Calculated properties

compound & symmetry & theory & result \\
\hline
Ti$_3$PN$_2$ & P6$_3$/mmc & r2SCAN & Ti 3d partial density of states at the Fermi level per eV per Ti atom 1.02; P 3p partial density of states at the Fermi level per eV per P atom 0.18; N 2p partial density of states at the Fermi level per eV per N atom 0.21 \\
NbCo$_4$B$_2$ & Cmmm & r2SCAN & formation energy -0.3 eV/atom \\
CaPtAu & Imma & r2SCAN & Re(ε) at 633 nm -8.1; imaginary part of the dielectric function at 633 nm 17 \\
YNb2Mn9 & C2/m & r2SCAN & Y 4d orbital occupancy per atom 2.5; centre of gravity of the occupied Y 4d states with respect to the Fermi energy -2.02 eV; Nb 4d orbital occupancy per atom 4.4; centre of gravity of the occupied Nb 4d states with respect to the Fermi energy -1.86 eV; Mn 3d orbital occupancy per atom 5.6; centre of gravity of the occupied Mn 3d states with respect to the Fermi energy -3.01 eV \\
Tutton's salt Cs$_2$Mn(SO$_4$)$_2$·6H$_2$O & - & r2SCAN+U & bulk modulus B$_0$ 25 GPa \\
NaGeSbO$_5$ & C2/c & r2SCAN & 11 component of the elastic stiffness tensor in Voigt notation 130 GPa; 12 component of the elastic stiffness tensor in Voigt notation 66.5 GPa; 13 component of the elastic stiffness tensor in Voigt notation 61.3 GPa; 22 component of the elastic stiffness tensor in Voigt notation 240 GPa; 23 component of the elastic stiffness tensor in Voigt notation 73.0 GPa; 33 component of the elastic stiffness tensor in Voigt notation 224 GPa \\
ZrPd7As2 & I4/mmm & r2SCAN & EFG V$_{zz}$ (Zr) -0.23 ×10²¹ V/m²; electric field gradient asymmetry η at the zirconium nucleus 0.00; size of the Zr NMR quadrupolar coupling C$_Q$ 0.983 MHz; maximum zirconium nuclear quadrupole resonance (NQR) frequency 0.295 MHz; EFG V$_{zz}$ (As) 3.80 ×10²¹ V/m²; electric field gradient asymmetry η at the arsenic nucleus 0.00 \\
EuAuIn$_4$ & Cmcm & r2SCAN & abs(m$_{spin}$) on Eu (SOC) 6.83 μB \\
ThAu2 & P6/mmm & r2SCAN & Th 6d partial density of states at the Fermi level per eV per Th atom 0.83; Th 5f partial density of states at the Fermi level per eV per Th atom 0.28; Au 5d partial density of states at the Fermi level per eV per Au atom 0.053 \\
Zr$_2$PtZn & P4/mmm & r2SCAN & R(450 nm) 44 %; R(550 nm) 56 %; R(633 nm) 59 %; R(650 nm) 59 % \\
double perovskite Sr$_2$YbSbO$_6$ & - & r2SCAN & mean Bader effective charge Q$_B$ of Sr 1.62 e; mean Bader effective charge Q$_B$ of Yb 2.14 e; mean Bader effective charge Q$_B$ of Sb 3.05 e; mean Bader effective charge Q$_B$ of O -1.41 e \\
gamma-MnS & - & r2SCAN & energy offset ΔE to the next same-spin valence band 0.00 eV \\
C12H9EuN2O8 & Cc & r2SCAN+rVV10 & bulk modulus B$_0$ 24 GPa \\
NaCaLaF6 & P3 & r2SCAN & hole effective mass in the ab plane 9.1 mₑ; m*$_h$,∥c 7.2 mₑ \\
Ag5GaAl2 & Pbam & r2SCAN & unscreened Drude plasma energy 7.12 eV; unscreened plasma energy (minimum over polarisation directions) 6.68 eV; lowest plasmon energy 9.67 eV; −ε$_1$/ε$_2$ at 633 nm 0.99; α$_s$ (opaque sample) 22 %; luminous transmittance T$_{lum}$ for a 10 nm thin film 22 % \\
C4H6N4 & C2/c & r2SCAN+rVV10 & formation energy 0.0 eV/atom \\